{"formula": "gaseous HfMeCl3", "case": "name: trichloro(methyl)hafnium", "xc": "PBE0-D3(BJ)//ωB97X-D3(BJ)", "remark": "not checked against measurements", "vertical ionization energy [eV]": 10.60, "adiabatic ionization energy [eV]": 9.69, "EA_v [eV]": 0.20, "EA_ad [eV]": 0.75, "vertical electron detachment energy of the anion [eV]": 1.89}
{"formula": "amorphous In-Ga-Zn oxide (In:Ga:Zn = 1:3:2)", "case": "O atom (bonded to 2 Ga and 1 Zn at 1.81 to 2.02 Å) (the lower in coupling of 2 such), defect-free, quenched sample 5", "xc": "LAK on r2SCAN geometries", "remark": "such values missed their lab check; a learned potential made the glass", "NQCC C_Q for ¹⁷O [MHz]": 4.62}
{"formula": "the gas-phase dissociative ionization e⁻ + Cu(PF3) → Cu⁺ + PF3 + 2 e⁻", "xc": "B2GP-PLYP-D3(BJ)//ωB97X-D3(BJ)", "remark": "not checked against measurements", "0 K thermochemical threshold energy [eV]": 8.17}
{"formula": "clean (110) facet of W", "case": "tricarbonyl(trimethylenemethane)ruthenium adsorbed on a full inhibitor layer of trimethoxy(propyl)silane (bound by Si(nPr)(OMe)3 → SiC5H13O2* + CH2O* + ½ H2; 2.0 per nm²), less one molecule per cell,, 1.48 nm² supercell", "xc": "optB88-vdW//r2SCAN+rVV10", "remark": "not checked against measurements; the adsorbed molecule has taken so much charge that it has all but reacted; the reference layer relaxed to a lower form", "molecular adsorption energy (negative if bound) [eV]": -3.86}
{"formula": "wurtzite aluminum nitride", "case": "complex formed by the Al vacancy and the N vacancy, charge -1, spin 1/2, about Cs symmetry, nucleus: Al with 4 N at 1.88 to 1.90 Å, 3.02 Å from the atom with the most spin, mean of 2 alike", "xc": "r2SCAN on HSE06 geometries", "remark": "the isotropic part lacks core polarization", "²⁷Al Fermi contact coupling A_iso [MHz]": 6.42, "²⁷Al dipolar hyperfine coupling b (A∥ = a_iso + 2b) [MHz]": 0.50}
{"formula": "pristine (-111) facet of m-ZrO2", "case": "C atom (bonded to 2 H, N and C, and to Zr of the surface) of intact adsorbed Hf(NEtMe)4, surface concentration Γ = 0.75 nm⁻²", "xc": "HSE06 ΔSCF on r2SCAN+rVV10 geometries", "remark": "its lab check passed, but had no case like this", "C 1s XPS peak position on a binding-energy scale zeroed at the adsorbate-free surface's vacuum level and calibrated with one measured line [eV]": 290.79}
{"formula": "gaseous Nb(NtBu)(OH)2", "case": "name: (tert-butylimido)dihydroxoniobium", "xc": "ωB97M-V//ωB97X-D3(BJ)", "remark": "not checked against measurements", "vertical ionization energy [eV]": 7.15, "adiabatic ionization energy [eV]": 6.79, "EA_v [eV]": 0.61, "EA_ad [eV]": 0.77, "vertical electron detachment energy of the anion [eV]": 0.82}
{"formula": "Sc substituting for Al at the Σ5 (210)[001] symmetric tilt grain boundary in L12 Al3Sc", "case": "one antisite atom per 1.12 nm²", "xc": "RPBE", "remark": "not checked against measurements", "Rice-Wang change in cleavage energy per antisite atom, negative when the antisite atom embrittles, with the atom at its minimum-energy site on either fracture surface [eV]": -0.17}